Calculated properties

r2SCAN-D4//ωB97X-D3(BJ) predicts that the gas-phase protolysis Al(C2H5)2(NH2) + NH3 → Al(C2H5)(NH2)2 + C2H6 has a reaction enthalpy at 298 K of -100.3 kJ/mol.

hybrid DFT (HSE06) gives cobalt in an interstitial position in sphalerite (zinc monosulfide) a distance from the Co atom to its nearest neighbour, S (charge +2) of 2.30 Å, a distance from the Co atom to its nearest neighbour, Zn (charge +1) of 2.51 Å and a distance from the Co atom to its nearest neighbour, S (charge 0) of 2.19 Å.

G0W0@ωB97X-D3(BJ)//ωB97X-D3(BJ) gives gaseous AlMe2(OiPr) (name: isopropoxodimethylaluminium (DMAI)) (remark: not checked against measurements) a binding energy of occupied level 8 (counted from the highest, with levels of like energy grouped) of 13.8 eV, a binding energy of occupied level 9 (counted from the highest, with levels of like energy grouped) of 14.0 eV, a binding energy of occupied level 10 (counted from the highest, with levels of like energy grouped) of 14.7 eV, a binding energy of occupied level 11 (counted from the highest, with levels of like energy grouped) of 15.3 eV, a binding energy of occupied level 12 (counted from the highest, with levels of like energy grouped) of 16.7 eV and a binding energy of occupied level 13 (counted from the highest, with levels of like energy grouped) of 19.2 eV.

r2SCAN ΔSCF on r2SCAN+rVV10 geometries gives a Si atom (bonded to 2 H and 2 N, and to O of the surface) of intact adsorbed SiH2(NHtBu)2 on bare MgO(100) surface (0.71 nm⁻² coverage) (remark: not checked against measurements) a core-level Si 2p3/2 binding-energy shift (relative to Si bonded to 2 H and 2 N in gaseous SiH2(NHtBu)2) of -0.77 eV, an initial-state part of the Si 2p3/2 shift (relative to Si bonded to 2 H and 2 N in gaseous SiH2(NHtBu)2) of 0.42 eV and a final-state (screening) part of the Si 2p3/2 shift (relative to Si bonded to 2 H and 2 N in gaseous SiH2(NHtBu)2) of -1.19 eV.

HSE06 ΔSCF on r2SCAN geometries gives an O atom (of a hydroxyl; neighbours Zn at 2.07 Å (which has 5 O), In at 2.25 Å (6 O), In at 2.31 Å (6 O); H at 0.969 Å; 0.97 Å from the defect) at interstitial H (charge -1; as a hydroxyl; nearest metals Zn at 2.4 Å, In at 2.5 Å, Zn at 2.7 Å, In at 2.8 Å and In at 3.0 Å) in amorphous In-Ga-Zn-O (In:Ga:Zn = 4:1:1) (remark: a learned potential made the glass; it may ionize in a larger cell; metals trap two of the electrons, and in HSE06 such forms are almost never as stable as charge +1; without the cell's charged background, about 0.2 eV higher per unit of positive charge) a core-level O 1s binding-energy shift (relative to its element's mean in the defect-free film) of 1.17 eV.

DFT (LDA) gives single-layer GaInSeTe₂ with the α-In₂Se₃ structure, layer sequence Te–Ga–Se–In–Te from the bottom (polar form = fourfold metal below, reversed form = fourfold metal above, evaluated at the polar form's lattice) (remark: not checked against measurements) an electrostatic potential step (vacuum above minus below) of 0.834 V.

DFT (PBEsol) gives a 3-atom Sb cluster on Si(100)-(2×1), with one H on each dimer atom (lowest form found, unreacted with the surface) (remark: the same calculation in r2SCAN+rVV10 missed its lab check; rests on an intact structure that is metastable against reacting with the surface) a binding energy per atom against isolated adatoms (positive if bound) of 1.31 eV, an energy to detach one atom as an isolated adatom of 1.91 eV and a binding energy per atom against free atoms (positive if bound) of 2.17 eV.

r2SCAN on r2SCAN+rVV10 geometries predicts that the reaction Si-N + CH3OH → Si-OCH3 + H-N of one molecule with one Si-N bond in glassy Si₂N₂O (for one 1.72 Å bond between the attacked Si (bound to 1 O, 3 N) and the leaving N (bound to 3 Si, at 87° and 122° to the bond), selected for a low-energy transition state) (remark: the same calculation in r2SCAN+rVV10 missed its lab check on reaction energies; a learned potential made the glass; the attacked bond doesn't fully break) has a reaction energy (from the free gas and the empty glass, negative if favourable) of 0.71 eV.

G0W0@ωB97X-D3(BJ)//ωB97X-D3(BJ) gives gaseous BMe(NMe2) (name: (dimethylamido)(methyl)boron) (remark: not checked against measurements) a binding energy of occupied level 1 (counted from the highest, with levels of like energy grouped) of 7.2 eV, a binding energy of occupied level 2 (counted from the highest, with levels of like energy grouped) of 9.7 eV, a binding energy of occupied level 3 (counted from the highest, with levels of like energy grouped) of 12.3 eV, a binding energy of occupied level 4 (counted from the highest, with levels of like energy grouped) of 12.6 eV, a binding energy of occupied level 5 (counted from the highest, with levels of like energy grouped) of 13.4 eV and a binding energy of occupied level 6 (counted from the highest, with levels of like energy grouped) of 13.8 eV.

r2SCAN+rVV10 with HSE06 band edges gives a gold dopant on a bismuth site in alpha-dibismuth tritelluride (using elemental reference phases for the atomic chemical potentials) (remark: not checked against measurements) a formation energy with Fermi level in mid gap of 1.14 eV and a most stable charge with Fermi level in mid gap of -2 e.

LC-ωPBE-D3(BJ)/SMD//B3LYP-D4 with no outer waters predicts that the conversion of [TiO(H₂O)₅]²⁺ to [Ti(C₁₀H₁₄N₂O₈)(H₂O)₂]²⁺ in water with uptake of one C₁₀H₁₆N₂O₈ and loss of 4 H₂O (ligand, in any protonation state: ethylenediaminetetraacetate) (remark: not checked against measurements, and ωB97M-V/SMD's mean absolute error on binding constants is 9.3 log units) has a log10 of the equilibrium constant at 25 °C of 8.0.

RPBE gives Au at the Σ5 (310)[001] symmetric tilt grain boundary in bcc Mo (one solute atom per 0.78 nm²) (remark: the same calculation in r2SCAN missed its lab check) a segregation energy from a substitutional site in bulk Mo (negative if bound) (most stable site) of -0.87 eV.

DD-r2SCAN predicts that hydrogen in an interstitial position adjacent to a zinc dopant on a tin site in rutile tin(IV) oxide (ground-state structure at each charge state q) (remark: not checked against measurements) has a relaxation volume (charge 0) of 3.6 Å³.

optB86b-vdW on r2SCAN geometries gives an antimony dopant on a zirconium site in zirconium boride [#191] (Δμi ≤ 0 and vacancy E_f ≥ 0 as the only bounds on the rich limits, no limits from other compounds) (remark: not checked against measurements; may not be converged with the cell's size) a solution energy (Zr-rich, Sb from bulk Sb) of 7.40 eV and a solution energy (B-rich, Sb from bulk Sb) of 4.24 eV.

HSE06-D3(BJ)//r2SCAN+rVV10 predicts that the etch step (*O)3Si(CH3) + H2O(g) → (*O)2Si(CH3)(OH) + *OH (H2O breaking the Si-O back bond) on α-cristobalite SiO2(101) with 4.9 single silanols per nm² (1.63 nm² cell) (remark: r2SCAN+rVV10 missed its lab check on barriers) has an activation barrier (from the adsorbed state) of 2.23 eV.

DFT (PBEsol) gives a single Bi adatom at an A step (with a square microfacet) of Zn(0001) (remark: the same calculation in r2SCAN+rVV10 missed its lab check on barriers) a hopping barrier on the upper terrace of 0.096 eV, a hopping barrier along the step's foot of 0.440 eV, a barrier for descending the step by a hop, from its upper edge of 0.036 eV, a Ehrlich-Schwoebel barrier by a hop (descent saddle less terrace saddle) of -0.059 eV, a barrier for descending the step by exchange, from its upper edge of 0.036 eV and a Ehrlich-Schwoebel barrier by exchange (descent saddle less terrace saddle) of -0.059 eV.

HSE06 on r2SCAN geometries gives an O atom (bonded to 1 In, 1 Ga and 2 Zn; 2.56 Å from the defect) at two interstitial H from a split H2 (charge 0; as one H on metal and a hydroxyl; the metals nearest to either H are In at 1.9 Å, Zn at 2.4 Å, Zn at 2.4 Å, Zn at 2.5 Å and Zn at 2.5 Å) in amorphous In-Ga-Zn-O (In:Ga:Zn = 2:1:2) (remark: such values missed their lab check; a learned potential made the glass) a quadrupole coupling C_Q of ¹⁷O of 3.52 MHz.

DFT (r2SCAN) predicts that the 12 O atoms (those within 4 Å of the defect) at an O vacancy (charge +2; the missing O was bonded to 2 Ga and 1 Zn; nearest metals Ga at 1.9 Å, Ga at 2.1 Å, Zn at 2.5 Å, Ga at 3.4 Å and Ga at 3.5 Å) in gallium zinc oxide (amorphous, 2 Ga per 1 Zn) (remark: not checked against measurements; a learned potential made the glass; without the cell's charged background, about 0.2 eV higher per unit of positive charge) has a mean initial-state O 1s binding-energy shift (relative to the same atoms without the defect) of 0.42 eV.

PBEsol on r2SCAN geometries predicts that molybdenum diffusion via vacancies in Al₃Ni₂ [#164] (replacing aluminum, with an aluminum-site vacancy as its partner) (remark: the same calculation in r2SCAN missed its lab check) has an activation energy of diffusion at a fixed vacancy concentration of 0.75 eV.

rev-vdW-DF2//r2SCAN+rVV10 predicts that the removal of one surface atom as AlF3(g) on initially bare AlN(10-10), after adsorbing 8.6 F per nm² (0.93 nm² cell) (remark: not checked against measurements; a rebuilt layer, which a real surface needn't reach; an upper bound) has a removal energy (at the easiest site found, with any ligands taken from the surface) of 4.96 eV.

hybrid DFT (HSE06) predicts that an H-containing Si vacancy near the interface of HfSiO₄ on (001) Si (3.1 Å below the upper HfSiO₄/Si(001) interface (interface 1), in the Si) (remark: one site in one model; includes a wider rearrangement of the stack; the defect moves or rebonds away from this site; not checked against measurements) has a binding energy (positive if bound) relative to interstitial H 7.9 Å into the Si (Fermi level at mid-gap of Si) of 1.06 eV and a binding energy (positive if bound) relative to interstitial H 7.9 Å into the Si (Fermi level at the CBM of Si) of 1.30 eV.

LDA on r2SCAN+rVV10 geometries gives a zero-bias junction of w-Ga₀.₆₇Sc₀.₃₃N(0001) with N-terminated VN(111) on both sides (8 cation layers, ordered alloy whose minority cations form zigzag chains, rocksalt VN pseudomorphic to the film, single ferroelectric domain, abrupt junctions) (remark: the same calculation in HSE06 missed its lab check; an electrode reconstructed) an electron barrier (interface that the polarization points away from) of 2.34 eV, an electron barrier (interface that the polarization points toward) of 2.00 eV, a hole barrier (interface that the polarization points away from) of 0.72 eV and a hole barrier (interface that the polarization points toward) of 1.06 eV.

r2SCAN ΔSCF on r2SCAN+rVV10 geometries predicts that an O atom (in HO2; bonded to H and O) of reacted O2 (turned into HO2 (with H from the slab, on C)) on H-terminated 4H-SiC(000-1) (one H per surface C) (1.02 nm⁻² coverage) (remark: not checked against measurements; other products may be lower; less sure, as electrons probably drifted into a level that the hole pulls down) has a core-level O 1s binding-energy shift (relative to O bonded to 2 H in gaseous H2O) of -3.88 eV and a final-state (screening) part of the O 1s shift (relative to O bonded to 2 H in gaseous H2O) of -4.50 eV.

G0W0@ωB97X-D3(BJ)//ωB97X-D3(BJ) predicts that gaseous As(vinyl)2 (name: divinylarsenic) (remark: not checked against measurements) has a binding energy of occupied level 13 (counted from the highest, with levels of like energy grouped) of 17.8 eV, a binding energy of occupied level 14 (counted from the highest, with levels of like energy grouped) of 18.8 eV, a binding energy of occupied level 15 (counted from the highest, with levels of like energy grouped) of 20.4 eV, a binding energy of occupied level 16 (counted from the highest, with levels of like energy grouped) of 24.3 eV and a binding energy of occupied level 17 (counted from the highest, with levels of like energy grouped) of 24.6 eV.